Relaxed structures from a DFT study of O on As's site at the As core of the 90° Shockley partial in AlAs (F-43m)

They can include metastable forms and reference structures, such as a clean host or a free molecule. Learned potentials proposed many of the starting structures, and made any amorphous part.

The defect in the dipole's cell (Al288As287O, charge -3), relaxed in r2SCAN:
576
Lattice="19.6482 -19.728 0.0167 22.0094 19.728 -0.0284 0 0 16.0645" pbc="T T T"
As 20.432 -16.858 0.017
Al 22.726 -16.025 0.02
As 15.656 -13.596 0.013
As 22.63 -13.562 0.012
Al 17.98 -12.758 0.014
As 10.987 -10.312 0.018
As 17.97 -10.287 0.011
As 24.892 -10.25 0.004
Al 20.294 -9.457 0.009
As 20.34 -6.993 0.011
As 27.215 -7.004 0.003
Al 15.714 -6.159 0.004
Al 22.663 -6.157 0.007
Al 29.519 -6.202 0.014
Al 8.617 -6.137 0.019
As 29.578 -3.774 0.006
As 8.525 -3.677 0.022
As 15.852 -3.698 0.002
As 22.794 -3.698 0.008
As 36.222 -3.731 0.006
Al 3.817 -2.868 0.014
Al 18.215 -2.872 0.009
Al 25.122 -2.857 0
As 18.582 -0.427 0.003
Al 1.102 0.41 0.019
Al 7.938 0.404 0.043
Al 20.906 0.42 -0.003
As 28.191 2.834 -0.003
As 35.412 2.775 -0.011
As 21.193 2.875 0.004
Al 30.618 3.494 -0.003
Al 23.529 3.705 0.006
Al 37.729 3.653 -0.016
Al 16.688 3.766 0.004
As 30.653 6.023 -0.002
As 16.753 6.209 0.004
As 23.637 6.168 0.003
Al 32.979 6.904 -0.006
Al 19.051 7.012 0.001
Al 25.973 6.979 0.008
As 26.003 9.447 0.001
As 19.065 9.462 0.001
Al 14.445 10.276 -0.002
Al 21.368 10.287 -0.004
Al 28.337 10.258 0.007
As 14.4 12.722 0.005
As 21.324 12.744 -0.01
As 28.306 12.729 -0.006
Al 16.686 13.557 -0.007
Al 23.631 13.566 -0.011
As 23.518 16.024 -0.021
Al 18.834 16.864 -0.021
Al 31.868 -2.936 0.089
As 32.255 -0.588 0.09
As 3.446 -0.419 0.077
Al 13.98 0.621 0.259
Al 11.655 0.611 1.368
As 12.263 -3.585 1.864
As 10.969 2.94 1.925
As 16.954 -16.86 2.011
Al 19.263 -16.031 2.02
As 19.165 -13.567 2.018
As 26.066 -13.52 1.994
Al 14.463 -12.789 2.023
Al 21.475 -12.741 2.018
As 14.474 -10.296 2.017
As 21.449 -10.28 2.016
As 28.339 -10.265 1.997
Al 16.807 -9.459 2.021
Al 30.653 -9.493 2.005
Al 9.833 -9.431 2.028
Al 23.756 -9.443 2.016
As 30.644 -7.067 2.005
As 16.857 -6.985 2.026
As 23.79 -6.988 2.015
As 9.846 -6.928 2.023
Al 19.196 -6.163 2.021
Al 26.102 -6.168 2.01
Al 12.194 -6.074 1.956
As 5.039 -3.679 2.029
As 19.334 -3.699 2.029
As 26.204 -3.715 2.008
Al 21.679 -2.861 2.018
Al 28.519 -2.899 2.001
Al 35.123 -2.852 2.04
Al 14.706 -2.82 1.993
As 28.846 -0.457 1.982
As 22.003 -0.409 2.019
Al 17.55 0.41 2.044
Al 24.354 0.425 1.991
Al 39.286 0.405 1.952
As 4.229 2.87 2.006
As 17.766 2.874 2.013
As 24.685 2.878 2.013
Al 34.185 3.519 2.01
Al 20.072 3.706 2.017
Al 27.062 3.67 2.02
Al 6.489 3.76 1.968
Al 13.234 3.808 1.973
As 34.147 6.043 2.004
As 27.141 6.144 2.014
As 13.293 6.245 2.003
As 20.178 6.167 2.01
Al 29.507 6.901 2.019
Al 8.714 7.026 1.96
Al 15.598 7.015 2.005
Al 22.492 6.997 2.012
As 29.524 9.406 2.008
As 15.601 9.46 2.003
As 22.524 9.46 2.006
Al 17.9 10.277 2.002
Al 24.844 10.285 2.008
As 17.855 12.725 1.993
As 24.814 12.751 2.001
Al 20.145 13.563 1.992
Al 27.138 13.581 2.005
As 20.031 16.015 1.974
Al 22.315 16.851 1.979
As 21.982 19.304 1.978
Al 32.927 -6.23 2.064
As 32.893 -3.811 2.13
Al 7.362 -2.797 2.063
As 34.663 -0.474 2.072
As 15.274 -0.421 2.072
Al 31.257 0.242 2.148
Al 4.65 0.422 2.059
As 31.776 2.703 2.061
As 7.033 -0.345 2.183
As 11.796 -0.389 3.682
Al 11.205 -2.765 3.933
Al 35.935 0.382 3.909
As 20.435 -16.855 4.028
Al 22.735 -16.027 4.032
As 15.685 -13.567 4.027
As 22.629 -13.567 4.026
Al 18.003 -12.743 4.027
Al 24.926 -12.736 4.018
As 10.993 -10.297 4.034
As 17.983 -10.278 4.026
As 24.888 -10.284 4.02
Al 20.303 -9.453 4.025
Al 27.192 -9.477 4.01
Al 13.315 -9.418 4.016
As 20.348 -6.992 4.025
As 27.193 -7.041 4.017
As 13.34 -6.922 3.998
Al 29.509 -6.3 4.013
Al 22.666 -6.155 4.022
Al 15.699 -6.129 4.032
Al 8.689 -6.025 4.034
As 29.508 -3.89 4
As 36.292 -3.754 4.011
As 15.805 -3.659 4.044
As 22.798 -3.698 4.024
As 8.719 -3.502 4.042
Al 3.795 -2.876 4.024
Al 18.191 -2.853 4.034
Al 25.125 -2.87 4.017
As 3.448 -0.422 4.018
As 25.423 -0.419 4.016
As 38.282 -0.421 4.009
Al 1.119 0.416 3.997
Al 14.092 0.396 4.044
Al 27.757 0.385 3.96
As 28.22 2.827 4.039
As 35.479 2.838 4.016
As 14.32 2.872 3.969
As 21.207 2.877 4.026
As 7.565 3.017 4.003
Al 16.618 3.7 4.008
Al 23.543 3.707 4.022
Al 37.787 3.692 3.996
Al 9.865 3.794 3.955
As 9.858 6.239 3.963
As 16.714 6.162 4.013
As 23.652 6.175 4.018
Al 32.995 6.928 4.009
Al 12.155 7.035 4.008
Al 19.022 6.983 4.012
Al 25.989 6.992 4.018
As 19.048 9.439 4.006
As 12.149 9.469 4.012
As 26.027 9.468 4.013
Al 14.461 10.244 4.023
Al 21.352 10.275 4.009
Al 28.369 10.286 4.013
As 14.442 12.674 4.035
As 21.312 12.733 3.999
As 28.369 12.784 4.006
Al 16.719 13.533 4.012
Al 23.619 13.56 4.002
As 23.502 16.017 3.99
Al 18.896 16.852 3.995
Al 31.747 -3.019 4.144
As 18.574 -0.409 4.098
Al 20.919 0.422 4.057
Al 30.653 3.544 4.077
As 30.662 6.052 4.054
Al 8.05 0.617 4.277
As 31.313 -0.607 4.58
Al 10.37 0.608 5.389
As 28.992 -0.581 5.835
As 34.927 -0.468 5.942
As 10.979 2.945 5.943
As 16.97 -16.849 6.043
Al 19.28 -16.025 6.043
As 19.172 -13.562 6.04
As 26.064 -13.518 6.042
Al 14.51 -12.738 6.034
Al 21.482 -12.74 6.038
As 14.493 -10.261 6.024
As 21.451 -10.278 6.035
As 28.342 -10.263 6.02
Al 30.651 -9.475 6.04
Al 9.834 -9.427 6.042
Al 16.826 -9.445 6.033
Al 23.758 -9.445 6.027
As 16.873 -6.98 6.028
As 23.788 -6.992 6.032
As 30.648 -7.042 6.044
As 9.844 -6.927 6.041
Al 19.209 -6.159 6.033
Al 26.102 -6.187 6.028
Al 12.191 -6.072 6.026
As 5.014 -3.707 6.024
As 19.349 -3.7 6.031
As 26.194 -3.739 6.031
As 12.251 -3.58 6.028
Al 28.513 -2.981 6.002
Al 21.693 -2.86 6.035
Al 35.161 -2.929 6.01
Al 7.325 -2.813 6.032
Al 24.393 0.43 6.046
Al 39.394 0.429 5.997
As 4.216 2.876 6.031
As 17.737 2.873 6.023
As 24.691 2.885 6.034
Al 13.265 3.741 5.986
Al 20.056 3.699 6.023
Al 27.059 3.684 6.025
Al 34.3 3.667 6.038
Al 6.487 3.759 6.036
As 34.199 6.142 6.026
As 13.287 6.195 6.005
As 20.168 6.163 6.021
As 27.14 6.154 6.032
Al 8.717 7.021 5.984
Al 15.589 6.994 6.024
Al 22.484 6.992 6.019
As 15.602 9.44 6.035
As 29.521 9.422 6.031
As 22.517 9.455 6.016
Al 17.906 10.252 6.018
Al 24.837 10.276 6.016
As 17.877 12.696 6.009
As 24.802 12.739 6.009
Al 20.162 13.554 6.014
Al 27.125 13.562 6.005
As 20.061 16.009 6.002
Al 22.344 16.853 6.009
As 22.08 19.315 6.016
Al 32.956 -6.272 6.066
As 32.933 -3.845 6.099
Al 14.665 -2.796 6.071
As 6.755 -0.411 6.106
As 22.056 -0.414 6.052
Al 4.478 0.412 6.068
Al 17.375 0.423 6.086
As 31.966 2.793 6.128
Al 29.501 6.923 6.052
As 14.989 -0.346 6.194
Al 32.668 0.409 6.338
As 10.225 -0.405 7.687
Al 10.84 -2.788 7.942
Al 35.996 0.39 7.923
As 15.682 -13.563 8.05
As 22.637 -13.556 8.048
Al 24.925 -12.689 8.038
As 17.982 -10.271 8.046
As 24.904 -10.24 8.038
Al 13.323 -9.444 8.037
Al 20.306 -9.446 8.045
Al 27.216 -9.433 8.028
As 13.369 -6.964 8.014
As 20.35 -6.983 8.046
As 27.241 -6.983 8.038
Al 15.719 -6.153 8.039
Al 29.552 -6.179 8.049
Al 22.674 -6.15 8.043
As 36.304 -3.797 8.003
As 15.855 -3.693 8.035
As 22.813 -3.688 8.044
Al 18.218 -2.867 8.043
Al 25.147 -2.852 8.036
As 18.587 -0.423 8.037
As 25.602 -0.412 8.005
As 38.309 -0.433 8.006
Al 20.913 0.424 8.034
Al 28.023 0.393 7.97
As 28.255 2.843 8.02
As 7.628 2.883 8.018
As 21.192 2.88 8.033
As 14.401 3.021 8.02
Al 23.527 3.711 8.031
Al 37.799 3.697 8.034
Al 9.882 3.779 7.958
Al 16.684 3.768 8.034
As 9.854 6.224 7.989
As 16.75 6.21 8.034
As 23.634 6.173 8.031
Al 32.992 6.935 8.04
Al 12.158 7.008 8.015
Al 19.049 7.011 8.032
Al 25.969 6.983 8.033
As 12.151 9.449 8.026
As 19.065 9.461 8.032
As 26 9.45 8.029
Al 14.456 10.247 8.048
Al 21.369 10.285 8.028
Al 28.334 10.264 8.03
As 21.329 12.741 8.025
As 28.304 12.735 8.022
Al 16.729 13.493 8.017
Al 23.636 13.565 8.024
As 23.527 16.023 8.02
Al 18.903 16.831 8.011
As 20.441 -16.852 8.058
Al 22.735 -16.02 8.056
Al 18.005 -12.738 8.05
As 10.991 -10.291 8.056
Al 8.615 -6.135 8.051
As 8.522 -3.674 8.055
As 29.624 -3.723 8.051
Al 3.826 -2.869 8.051
As 3.472 -0.418 8.126
Al 1.141 0.42 8.082
Al 7.932 0.405 8.076
As 35.482 2.825 8.053
Al 30.678 3.523 8.133
As 30.668 6.043 8.067
As 14.43 12.69 8.079
Al 31.966 -3.023 8.17
Al 13.975 0.621 8.291
As 32.532 -0.63 8.648
Al 11.651 0.61 9.4
As 34.792 -0.621 9.789
As 12.261 -3.582 9.897
As 26.07 -13.512 10.03
As 28.342 -10.25 10.036
Al 30.653 -9.474 10.048
As 23.804 -6.978 10.05
Al 26.118 -6.156 10.046
Al 12.194 -6.071 9.991
As 26.222 -3.703 10.047
Al 35.18 -3.042 10.024
Al 21.688 -2.855 10.049
Al 14.705 -2.819 10.025
As 22.039 -0.405 10.04
Al 24.408 0.423 10.008
Al 39.326 0.422 10.044
As 4.233 2.874 10.044
As 10.967 2.938 9.958
As 17.764 2.876 10.042
As 24.685 2.88 10.029
Al 20.069 3.71 10.047
Al 27.056 3.669 10.035
Al 6.492 3.766 10.004
Al 13.233 3.805 10.007
As 34.144 6.04 10.039
As 27.137 6.146 10.033
As 13.294 6.241 10.037
As 20.175 6.171 10.043
Al 8.717 7.036 9.996
Al 15.603 7.002 10.043
Al 22.49 6.999 10.043
As 29.516 9.435 10.038
As 22.522 9.462 10.04
Al 17.908 10.264 10.043
Al 24.843 10.286 10.039
As 17.87 12.712 10.042
As 24.814 12.751 10.037
Al 20.159 13.551 10.034
Al 27.138 13.583 10.038
As 20.048 16.005 10.028
Al 22.331 16.849 10.027
As 22.006 19.304 10.039
As 16.98 -16.85 10.065
Al 19.287 -16.02 10.066
As 19.174 -13.559 10.059
Al 14.466 -12.79 10.059
Al 21.484 -12.733 10.055
As 14.473 -10.297 10.052
As 21.458 -10.272 10.051
Al 16.808 -9.458 10.055
Al 9.832 -9.421 10.066
Al 23.766 -9.433 10.05
As 16.859 -6.984 10.059
As 30.643 -7.038 10.058
As 9.845 -6.92 10.057
Al 32.939 -6.263 10.133
Al 19.199 -6.16 10.054
As 5.04 -3.677 10.068
As 19.34 -3.695 10.06
Al 28.536 -2.893 10.066
Al 7.364 -2.796 10.1
As 28.931 -0.456 10.076
As 15.27 -0.421 10.102
Al 4.658 0.426 10.11
Al 17.546 0.413 10.072
Al 34.18 3.521 10.071
Al 29.489 6.943 10.05
As 15.611 9.443 10.051
As 32.911 -3.831 10.233
As 7.038 -0.344 10.223
As 31.778 2.624 10.209
Al 31.279 0.126 10.589
As 11.796 -0.389 11.714
Al 27.214 -9.429 12.047
As 13.338 -6.927 12.031
Al 11.205 -2.764 11.967
As 25.456 -0.41 12.043
As 38.111 -0.436 11.979
Al 35.691 0.33 12.023
As 35.452 2.796 12.042
As 14.322 2.87 12.001
As 7.568 3.018 12.037
Al 16.621 3.695 12.043
Al 23.54 3.706 12.045
Al 37.772 3.666 12.037
Al 9.867 3.795 11.988
As 9.859 6.241 11.995
As 23.649 6.173 12.045
Al 12.156 7.034 12.04
Al 25.985 6.991 12.045
As 12.149 9.468 12.044
As 26.025 9.467 12.043
Al 21.355 10.274 12.049
Al 28.361 10.3 12.047
As 21.314 12.733 12.047
As 28.367 12.793 12.04
Al 23.62 13.558 12.042
As 23.501 16.016 12.039
Al 18.873 16.847 12.026
As 20.447 -16.851 12.073
Al 22.745 -16.017 12.071
As 15.665 -13.592 12.064
As 22.639 -13.556 12.062
Al 17.988 -12.755 12.064
Al 24.936 -12.716 12.054
As 10.991 -10.303 12.067
As 17.976 -10.288 12.059
As 24.909 -10.258 12.054
Al 20.299 -9.456 12.058
Al 13.311 -9.425 12.053
As 20.349 -6.994 12.057
As 27.237 -6.978 12.054
Al 22.669 -6.152 12.055
Al 29.55 -6.178 12.065
Al 15.697 -6.132 12.065
Al 8.689 -6.022 12.07
As 36.277 -3.764 12.081
As 15.804 -3.661 12.075
As 22.805 -3.694 12.053
As 29.602 -3.729 12.068
As 8.721 -3.501 12.077
Al 3.795 -2.876 12.066
Al 18.189 -2.854 12.063
Al 25.133 -2.857 12.059
Al 31.804 -2.677 12.135
O 31.698 -0.808 12.124
As 3.444 -0.422 12.065
As 18.575 -0.409 12.12
Al 1.113 0.417 12.063
Al 14.092 0.395 12.076
Al 20.92 0.421 12.07
Al 27.803 0.395 12.084
As 21.205 2.877 12.05
As 28.182 2.852 12.059
Al 30.587 3.615 12.124
As 30.637 6.1 12.07
As 16.72 6.156 12.051
Al 32.984 6.919 12.051
Al 19.024 6.983 12.051
As 19.05 9.44 12.053
Al 14.463 10.232 12.064
As 14.447 12.659 12.091
Al 16.719 13.523 12.056
Al 8.055 0.619 12.314
Al 10.374 0.609 13.424
Al 31.621 0.013 13.867
As 34.545 -0.484 13.966
As 29.02 -0.439 14.009
Al 39.236 0.393 14.029
As 31.79 2.597 14.024
As 10.982 2.945 13.975
Al 34.155 3.509 14.05
Al 13.269 3.74 14.018
As 34.144 6.034 14.048
As 13.29 6.193 14.034
Al 8.717 7.025 14.014
As 24.805 12.734 14.046
Al 27.126 13.561 14.043
As 20.028 16.023 14.047
Al 22.314 16.859 14.043
As 21.976 19.314 14.032
As 16.949 -16.868 14.073
Al 19.262 -16.037 14.075
As 19.161 -13.571 14.072
As 26.065 -13.515 14.074
Al 14.457 -12.797 14.069
Al 21.474 -12.742 14.069
As 14.471 -10.304 14.054
As 21.45 -10.278 14.066
As 28.34 -10.259 14.05
Al 16.805 -9.469 14.065
Al 30.647 -9.467 14.064
Al 9.833 -9.43 14.075
Al 23.759 -9.436 14.058
As 16.862 -6.998 14.059
As 23.798 -6.979 14.062
As 30.632 -7.036 14.071
As 9.845 -6.929 14.073
Al 19.199 -6.169 14.063
Al 26.113 -6.151 14.062
Al 32.91 -6.2 14.062
Al 12.191 -6.074 14.059
As 32.857 -3.766 14.069
As 5.016 -3.709 14.062
As 19.339 -3.709 14.059
As 26.224 -3.699 14.064
As 12.253 -3.582 14.06
Al 21.683 -2.867 14.061
Al 35.094 -2.861 14.056
Al 7.327 -2.814 14.067
Al 14.666 -2.797 14.102
Al 28.535 -2.848 14.07
As 6.758 -0.412 14.141
As 22.033 -0.419 14.068
Al 4.484 0.413 14.105
Al 17.378 0.42 14.114
Al 24.361 0.427 14.057
As 4.222 2.877 14.067
As 17.741 2.869 14.057
As 24.67 2.882 14.061
Al 20.061 3.695 14.055
Al 27.032 3.69 14.064
Al 6.491 3.763 14.069
As 20.172 6.159 14.056
As 27.13 6.161 14.061
Al 29.485 6.947 14.081
Al 15.593 6.991 14.06
Al 22.489 6.987 14.054
As 15.606 9.436 14.072
As 29.514 9.438 14.061
As 22.52 9.45 14.053
Al 17.902 10.267 14.06
Al 24.84 10.271 14.051
As 17.861 12.716 14.067
Al 20.147 13.566 14.051
As 14.991 -0.348 14.225
As 10.23 -0.406 15.72
As 13.366 -6.974 16.044
Al 10.842 -2.789 15.974
As 25.482 -0.413 16.049
As 38.107 -0.423 16.032
Al 35.652 0.279 16.042
Al 27.86 0.38 15.995
As 7.632 2.882 16.049
Al 9.884 3.779 15.988
As 9.855 6.224 16.016
Al 12.16 7.009 16.041
As 12.151 9.447 16.045
Al 24.917 -12.697 16.068
Al 13.315 -9.457 16.065
Al 27.202 -9.446 16.059
As 14.404 3.021 16.053
